Cs2RbYH6 (Fm-3m)
functional: DFT-r2SCAN
crystal density: 3.13 g/cm³
energy relative to competing phases: 58 meV/atom
energy of cohesion: 2.41 eV atom⁻¹

LiIn5Se8 (P4332)
functional: r2SCAN+rVV10
crystal density: 5.62 g/cm³
energy relative to competing phases: 23 meV/atom
energy of cohesion: 3.36 eV atom⁻¹

Cs2Rh2Cu4P5 (I4/mmm)
functional: DFT-PBEsol
crystal density: 5.78 g/cm³
energy relative to competing phases: 42 meV/atom
DOS at the Fermi level: 0.36 per eV per atom

Ca2Ru3O8 (R-3m)
functional: DFT-r2SCAN
crystal density: 5.18 g/cm³
energy relative to competing phases: 44 meV/atom
energy of cohesion: 5.35 eV atom⁻¹

LaCuO3 (Pm-3m)
functional: r2SCAN+U+rVV10
crystal density: 7.39 g/cm³
energy relative to competing phases: 20 meV/atom

Sr6Ti4IrNbV12O48 (P-1)
functional: DFT-r2SCAN
crystal density: 3.83 g/cm³
energy relative to competing phases: 3 meV/atom
energy of cohesion: 6.11 eV atom⁻¹

MgAl10O15 (P3)
functional: DFT-r2SCAN
crystal density: 3.64 g/cm³
energy of cohesion: 6.19 eV atom⁻¹

BaSrScWO5N (Imm2)
functional: DFT-r2SCAN
crystal density: 6.68 g/cm³
energy relative to competing phases: 6 meV/atom
energy of cohesion: 6.36 eV atom⁻¹

Ba2CePtO6 (Fm-3m)
functional: r2SCAN+U
crystal density: 7.80 g/cm³
energy relative to competing phases: -53 meV/atom

LuRu2P2 (I4/mmm)
functional: DFT-r2SCAN
crystal density: 9.64 g/cm³
energy relative to competing phases: -11 meV/atom
energy of cohesion: 5.82 eV atom⁻¹
DOS at the Fermi level: 0.35 per eV per atom

Ba3CoO5 (P4/ncc)
functional: r2SCAN+rVV10
crystal density: 6.00 g/cm³
energy relative to competing phases: -19 meV/atom
energy of cohesion: 5.33 eV atom⁻¹

Si15C17 (P-42m)
functional: DFT-r2SCAN
crystal density: 3.24 g/cm³
energy relative to competing phases: 99 meV/atom
energy of cohesion: 6.41 eV atom⁻¹

GdIn17As6Se36 (P1)
functional: r2SCAN+rVV10
crystal density: 5.47 g/cm³
energy relative to competing phases: 44 meV/atom

rhodium vanadate (RhVO4) (I41md)
functional: DFT-r2SCAN
crystal density: 5.96 g/cm³
energy relative to competing phases: 24 meV/atom
energy of cohesion: 5.41 eV atom⁻¹

Hf8Zr8C12F9 (P-3m1)
functional: DFT-r2SCAN
crystal density: 8.56 g/cm³
energy relative to competing phases: 61 meV/atom
energy of cohesion: 7.18 eV atom⁻¹
DOS at the Fermi level: 0.12 per eV per atom

Mg6Cu6Be (R-3m)
functional: DFT-r2SCAN
crystal density: 4.64 g/cm³
energy of cohesion: 2.97 eV atom⁻¹
DOS at the Fermi level: 0.311 per eV per atom